Calculated properties

β-Si3N4(10-10) with 4.5 NH2 and 4.5 NH per nm², C atom (bonded to 3 H and N; one of 8 alike) of intact adsorbed Hf(NMe2)4, coverage 0.76 per nm² by r2SCAN+rVV10 → shortest C–H bond length 1.09 Å, d_max(C–H) 1.10 Å, C–N bond length 1.45 Å, height z (z = 0 at the top heavy atom of the adsorbate-free surface) 3.9 Å
pristine platinum (111) substrate, C atom (bonded to 3 H and C) of intact adsorbed acetic acid, coverage = 0.94/nm2 by r2SCAN+rVV10 → shortest C–H bond length 1.08 Å, d_max(C–H) 1.09 Å, r(C-C) 1.49 Å, height z (z = 0 at the top heavy atom of the adsorbate-free surface) 4.6 Å
F-terminated α-cristobalite SiO2(101) (4.9 F/nm²), C atom (in C2H6N; bonded to 3 H and N; one of 2 alike) of reacted Zr(NMe2)4 (split into C6H18FN3Zr (with F from the slab, on O and Si) and C2H6N (on Si)), coverage = 0.61/nm2 by r2SCAN+rVV10 (remark: other products may be lower) → shortest C–H bond length 1.09 Å, d_max(C–H) 1.10 Å, C–N bond length 1.46 Å, height z (z = 0 at the top heavy atom of the adsorbate-free surface) 0.6 Å
GaAs(110) (clean surface), C atom (in C2H6Al; bonded to 3 H and Al; C-Al 1.97 Å) of the adsorbed product of the step AlMe3 → AlMe2* + Me*, coverage = 0.74/nm2 by r2SCAN+rVV10 (remark: the product may have lower forms) → shortest C–H bond length 1.09 Å, d_max(C–H) 1.10 Å, height z (z = 0 at the top heavy atom of the adsorbate-free surface) 1.7 Å